Simulation summary

We ran r²SCAN on the (101) surface of Ni3Sn2 [Pnma] (no spin) and found that its vacuum work function is 4.7 eV.
We ran r²SCAN on the (010) surface of HfGe2 [Cmcm] and found that its vacuum work function is 4.3 eV.
We ran r²SCAN on the (001) surface of C54 TiSi2 [Fddd] and found that its vacuum work function is 3.6 eV. In experiments on TiSi2 (Fddd), the work function is 3.95 eV.
When a (0 0 1)-oriented surface of Pd2In [Pnma, orthorhombic] is calculated with r²SCAN, the vacuum work function is 4.4 eV.
When a (1 1 1)-oriented surface of A15 Nb3Sn is calculated with r²SCAN, the vacuum work function is 3.9 eV.
When a (2 1 1)-oriented surface of alpha-Ta5Si3 is calculated with r²SCAN, the vacuum work function is 4.3 eV.
We ran r²SCAN on a (0 0 1)-oriented surface of La3ZnO [Cmcm, orthorhombic] and found that its vacuum work function is 2.5 eV.
When the (131) surface of Ti6C3O2 [C2/m] is calculated with r²SCAN, the vacuum work function is 3.1 eV.
When the (0001) surface of CaCu6Ge2 [R-3m] is calculated with r²SCAN, the vacuum work function is 2.7 eV.
When the (211) surface of Ni2B [I4/mcm] (no spin) is calculated with r²SCAN, the vacuum work function is 5.2 eV.
When a (1 0 1)-oriented surface of ScAsS [P4/nmm, tetragonal] is calculated with r2SCAN+rVV10, the vacuum work function is 5.2 eV.
We ran r2SCAN+rVV10 on a (1 1 1)-oriented surface of MnFeGa2 [P4/mmm, tetragonal] and found that its vacuum work function is 4.7 eV.
We ran r2SCAN+rVV10 on a (0001)-oriented surface of Rh7Ir2 [P-31m, trigonal] and found that its vacuum work function is 5.2 eV.
We ran r2SCAN+rVV10 on the (010) surface of Hf2CuSi4 [Cmcm] and found that its vacuum work function is 4.3 eV.
When a (1 1 -1)-oriented surface of Cr5S8 [C2/m, monoclinic] is calculated with r²SCAN, the vacuum work function is 5.7 eV.
We ran r²SCAN on the (112) surface of Ca5Sn3O [I4/mcm] and found that its vacuum work function is 2.9 eV.
We ran r²SCAN on a (1 1 2)-oriented surface of Nb2CuSi2 [Immm, orthorhombic] and found that its vacuum work function is 4.5 eV.
We ran r²SCAN on a (1 0 3)-oriented surface of ZrTi2Ga4 [I4/mmm, tetragonal] and found that its vacuum work function is 3.8 eV.
We ran r²SCAN on a (0 1 1)-oriented surface of Sr2CuGeSi2 [Fmmm, orthorhombic] and found that its vacuum work function is 2.3 eV.
When a (1 3 0)-oriented surface of RbHg2In4 [Cmmm, orthorhombic] is calculated with r2SCAN+rVV10, the vacuum work function is 3.6 eV.
We ran r²SCAN on the (231) surface of FeAu4 [I4/m] and found that its vacuum work function is 5.0 eV.
We ran r²SCAN on a (10-10)-oriented surface of V6Mo [R-3, rhombohedral] and found that its vacuum work function is 4.4 eV.
We ran r²SCAN on a (3 0 -2)-oriented surface of Ti4V3 [P21/m, monoclinic] and found that its vacuum work function is 4.3 eV.
When the (103) surface of Tb3As2S [Immm] is calculated with r2SCAN+rVV10, the vacuum work function is 3.1 eV.